Calculated properties

- CH2NH(ads) → CH2N(ads) + H(ads) on Al-terminated NiAl(100): harmonic transition-state theory on optB88-vdW//rev-vdW-DF2 (remark: the same calculation in rev-vdW-DF2 missed its lab check on barriers) 200 °C forward rate constant, log10(k/s⁻¹) -3.9, 300 °C forward rate constant, log10(k/s⁻¹) -0.8, 400 °C forward rate constant, log10(k/s⁻¹) 1.3, log10 of the reverse reaction rate per site in s⁻¹ at unit coverages and 300 °C -0.1, log10 γ at 300 °C, γ = reaction probability per gas-surface collision 0.0
- reaction MoHCp(CO)3* → MoH(cyclo[CCHCHCHCH])(CO)3* + H* on Mo(110) precovered with 1.7 (Cp) per nm², cell cross-section 1.75 nm^2: harmonic transition-state theory on rev-vdW-DF2 (remark: this method missed its lab check on clean surfaces' barriers; an adsorbed state may be short-lived; it may split as it lands; the barrier may be too high, as the path starts above the reactants' lowest state; may be too fast, as any rise to the separated fragments isn't counted) 200 °C forward rate constant, log10(k/s⁻¹) -4.6, 300 °C forward rate constant, log10(k/s⁻¹) -1.4, 400 °C forward rate constant, log10(k/s⁻¹) 0.8
- surface reaction C6H6(ads) → cyclo[CCHCHCHCHCH](ads) + H(ads) on Ir(100): harmonic transition-state theory on RPBE//rev-vdW-DF2 200 °C forward rate constant, log10(k/s⁻¹) -0.8, 300 °C forward rate constant, log10(k/s⁻¹) 1.6, 400 °C forward rate constant, log10(k/s⁻¹) 3.3, log10 of the reverse reaction rate per site in s⁻¹ at unit coverages and 300 °C 6.8, log10 γ at 300 °C, γ = reaction probability per gas-surface collision -3.5
- the reaction Ru(chd)(CO)3* + O* → Ru(chd)(CO)2* + CO2* on Ru(10-15), chd: 1,3-cyclohexadiene: harmonic transition-state theory on RPBE//rev-vdW-DF2 (remark: the barrier may be far too high, as the path may not begin at the reactant's lowest pose; only an estimate, as no saddle converged) base-10 logarithm of the per-site forward rate constant in s⁻¹ at 200 °C and unit coverages -5.9, base-10 logarithm of the per-site forward rate constant in s⁻¹ at 300 °C and unit coverages -2.9, base-10 logarithm of the per-site forward rate constant in s⁻¹ at 400 °C and unit coverages -0.9, log10 of the reverse reaction rate per site in s⁻¹ at unit coverages and 300 °C -2.2